Calculated properties

Al8Fe4Lu [I4/mmm] was studied in DFT-r2SCAN, where its μ0M equals 0.43 T and its spin polarization at the Fermi level equals -45 %. Pu2Li2Br7 [P-1] was studied in r2SCAN+rVV10, where its μ0M equals 0.26 T. Within r2SCAN+rVV10, C6H10CuN8O6 [P-1] is found to have a μ0M of 0.042 T. CoZr6Ge2 [P-62m] was studied in DFT-r2SCAN, where its μ0M equals 0.062 T and its spin polarization at the Fermi level equals -12 %. Within DFT-r2SCAN, Eu5Si3O12F [P-1] is found to have a μ0M of 1.33 T and a spin polarization at the Fermi level of 100 %. Within DFT-r2SCAN, Ag3ScY4 [Pmmm] is found to have a μ0M of 0.023 T and a spin polarization at the Fermi level of 19 %. MnPtGeO6 [P-31c] was studied in r2SCAN+U, where its μ0M equals 0.40 T. Within r2SCAN+U, PuCoRbCl6 [P312] is found to have a μ0M of 0.081 T. PaCrAsO6 [P-31c] was studied in r2SCAN+U, where its μ0M equals 0.24 T and its spin polarization at the Fermi level equals 19 %. Within DFT-r2SCAN, Ca2MgNi16 [R3m] is found to have a μ0M of 0.42 T and a spin polarization at the Fermi level of -70 %. Within DFT-r2SCAN, La2Co2Ni15 [R-3m] is found to have a μ0M of 0.53 T and a spin polarization at the Fermi level of -66 %. C32H28Cl2CuN4O2 [P-1] was studied in r2SCAN+rVV10, where its μ0M equals 0.017 T. Within DFT-r2SCAN, Pd3SbO8 [R-3m] is found to have a μ0M of 0.058 T and a spin polarization at the Fermi level of 40 %. Zn2Ru2CaB [P4/mmm] was studied in DFT-r2SCAN, where its μ0M equals 0.047 T and its spin polarization at the Fermi level equals -19 %. InPdTiZr [P4mm] was studied in DFT-r2SCAN, where its μ0M equals 0.12 T and its spin polarization at the Fermi level equals -9 %. CoNiZnF6 [P-31c] was studied in r2SCAN+U, where its μ0M equals 0.12 T.